Calculated properties

| Crystal | Space group | System | Theory | Energy relative to the unstrained cell [meV/atom] | Uniaxial stress, positive in tension [GPa] |
|---|---|---|---|---|---|
| Co2NiCu3Sn2 | Pm | +1% uniaxial strain along [001], other dimensions held | SevenNet-0 (machine-learned potential) | 0.736 | 1.707 |